Computed values

ordered Hf2.5Zr0.5Se4 (P1, #1), +1% uniaxial strain along [001] by SCAN → DOS within ~0.4 eV of EF 0.456 states/eV per atom
manganese nitride (MnN) (I4/mmm, #139), +2% biaxial strain in the (001) plane by HSE12 → largest local spin magnetic moment μ_spin 3.640 Bohr magnetons [observed: unstrained MnN (θ, tetragonally distorted rocksalt, I4/mmm): ordered moment 3.3 μB (for Mn, 298 K, neutron powder diffraction)]
Li8Hg intermetallic (I4/mmm, #139) by DFT-LDA (remark: doubtful: the k-mesh, or the interpolation on it, may be too coarse) → DOS within ~0.2 eV of EF 0.413 states/eV per atom
MnPd5Co6 intermetallic (Cmmm, #65) by DFT (PBEsol) → calculated bandgap 0.00 eV
SnSi2O6 (C222, #21), C222 order with 67% unlike pairs by rigid-ion Morse (force field) → volume per atom 16.8 Å^3/atom
sodium iron fluoride (NaFeF3) (Cmcm, #63), +2% uniaxial strain along [010], other dimensions held by DFT (PBEsol) → average nearest-neighbor distance ⟨dNN⟩ 2.117 angstrom, shortest Fe–neighbor distance in the first coordination shell 2.031 angstrom, d_max from Fe to its first coordination shell 2.096 angstrom
NiSnBi intermetallic (R-3m, #166) by rVV10 (remark: without LO-TO splitting) → maximum zone-center phonon frequency (no LO-TO splitting) 189 cm-1
potassium tungsten osmium oxide (KWOsO6) (P312, #149) by DFT (PBEsol) (remark: doubtful: two programs disagree under PBEsol) → largest local spin magnetic moment μ_spin 1.947 Bohr magnetons
C52H46S4 (P-1, #2) by r2SCAN+D3(BJ) → ΔHf -0.02 eV/atom
Sc4RuCo intermetallic (I422, #97), at 4 GPa by DFT-LDA → calculated bandgap 0.00 eV
strontium zirconium oxide (Sr4Zr3O10) (I4/mmm, #139), +3% uniaxial strain along [100] by SCAN → electron band mass 0.55 mₑ
strontium tin oxide (SrSnO3) (Imma, #74), at 10 GPa by HSE06 hybrid DFT → lattice parameter a 5.606 angstrom, cell parameter along the b axis 7.892 angstrom, unit cell dimension c 5.673 angstrom, volumetric mass density 6.730 g/cm³, average nearest-neighbor distance ⟨dNN⟩ 2.105 angstrom, shortest O–neighbor distance in the first coordination shell 2.020 angstrom [observed: SrSnO3 (perovskite, Pnma) at ambient pressure: density 6.434 g/cm³ (from unit-cell volume)]
Sn3SiS4Se4 (P2/m, #10), on the lattice of Sn3GeS4Se4 by HSE06+D3(BJ) → calculated bandgap 1.40 eV
TiIr intermetallic (P4/mmm, #123), +1.6% uniaxial strain along [110] by r2SCAN meta-GGA → DOS within ~0.2 eV of EF 0.887 states/eV per atom, average Fermi velocity 4.437 10⁵ m/s, strain-induced change in total energy 2.349 meV atom⁻¹, σ_uniaxial (tensile > 0) 3.010 GPa
C8H8OS2 (P-1), +1% biaxial strain in the (001) plane by HISS → calculated bandgap 3.02 eV
Ca4RhGa3 intermetallic (Pmm2, #25) by PET-MAD-S 1.6 (machine-learned potential) → ΔHf -0.55 eV/atom
Co2Pt2Ni3 intermetallic (Cm, #8) by DFT (PBEsol) → ΔHf -0.07 eV/atom
yttrium nickel aluminum silicide (Y2Ni4AlSi3) (P-4m2, #115), -0.8% biaxial strain in the (001) plane by BEEF-vdW → strain-induced change in total energy 1.149 meV atom⁻¹, average in-plane stress (tensile positive) -1.348 GPa
PdS2Br6 (P-1, #2), at 2 GPa by optB88-vdW → electron band mass 0.46 mₑ
scandium zirconium arsenide (Sc2ZrAs3) (I4/mmm, #139) by r2SCAN meta-GGA → volumetric mass density 5.498 g/cm³, average nearest-neighbor distance ⟨dNN⟩ 2.727 angstrom, lattice parameter a 3.868 angstrom, unit cell dimension c 16.39 angstrom, average nearest-neighbor distance at the 6-coordinate Zr site 2.733 angstrom
gold tin bismuth antimonide (Au4Sn2BiSb) (Cccm, #66) by r2SCAN meta-GGA → calculated bandgap 0.00 eV
BaRhO6Br (P312, #149) by r2SCAN meta-GGA (remark: doubtful: two programs disagree under PBEsol) → volume per atom 14.6 Å^3/atom
TiMnTe4 (C2/m), at 2 GPa by optB88-vdW → net spin moment 0.54 μB/atom
L12 TiPd3, +2.4% biaxial strain in the (111) plane, other dimensions held by optB88-vdW → strain-induced change in total energy 22.23 meV atom⁻¹, average in-plane stress (tensile positive) 8.918 GPa